Simulation summary

alpha-Al2O3 [R-3c, No. 167], Ni_i migration, path: the lowest for long-range travel, charge 0
functional: r2SCAN
remark: not checked against measurements
migration barrier: 1.48 eV
migration volume (positive if pressure raises the barrier): 4.8 Å³
slope of the migration barrier with tensile biaxial strain in the (001) plane: -184 meV/%
slope of the migration barrier with tensile strain under uniaxial stress along [100] (minimum over orientations): -120 meV/%
slope of the migration barrier with tensile strain under uniaxial stress along [100] (maximum over orientations): -3 meV/%

hydrogen-covered germanium (111) surface, reaction SnH4(g) + H* → SnH3* + H2(g) (exchange with a surface group; the two bonds swap partners) at a surface Ge atom, 1.25 nm² surface cell
functional: transition-state theory on rev-vdW-DF2//r2SCAN+rVV10
remark: not checked against measurements
log10 of the rate of crossing the barrier in s⁻¹ (from the gas at 1 Torr, per free site, 300 °C): -7.6
log10 of the rate of crossing the barrier in s⁻¹ (from the gas at 1 Torr, per free site, 400 °C): -5.9
log10 of the rate of crossing the barrier in s⁻¹ (from the gas at 1 Torr, per free site, 500 °C): -4.6

gaseous aniline, C atom (bonded to H and 2 C; C-C 1.39 to 1.40 Å; one of 2 alike), isolated molecule
functional: RPBE ΔSCF on r2SCAN+rVV10 geometries
core-level C 1s binding energy (from the vacuum level, calibrated to one measured line): 289.78 eV
core-level C 1s binding-energy shift (relative to C bonded to 4 H in gaseous CH4): -1.07 eV

aqueous H2PO2⁻, singlet; ligand, in any protonation state: hypophosphite
functional: B3LYP-D4/C-PCM with no outer waters
highest harmonic wavenumber: 2377 cm-1

atomic I adsorbed on Al-terminated θ-CuAl2(001)
functional: rev-vdW-DF2
shortest bond from adsorbate I to surface Al: 2.79 Å

wurtzite-structure AlN containing 4.17 at.% magnesium and 2.08 at.% vanadium relative to total cations, unstressed, one Al45Mg2VN48 SQS, +P to −P along the lowest unconstrained path located, 48 f.u. switched
functional: HSE06 on r2SCAN+rVV10 geometries
calculated band gap (at the transition state): 2.58 eV

gaseous CrOBr, name: bromooxochromium
functional: ωB97M-V//ωB97X-D3(BJ)
remark: spin-contaminated
Cr 3d share of the orbital emptied by vertical ionization: 41 %
O 2p share of the orbital emptied by vertical ionization: 30 %
Cr 4s share of the orbital emptied by vertical ionization: 21 %
share of the orbital emptied by vertical ionization that lies outside the free atoms' occupied shells: 6 %
root-mean-square radius of the orbital emptied by vertical ionization: 1.4 Å

gas-phase dissociative electron attachment e⁻ + TaCl4(acac) → TaCl4⁻ + acac, acac: acetylacetonato
functional: PBE0-D3(BJ)//ωB97X-D3(BJ)
remark: not checked against measurements; a ground state's spin is unsure
thermochemical threshold energy at 0 K: 2.47 eV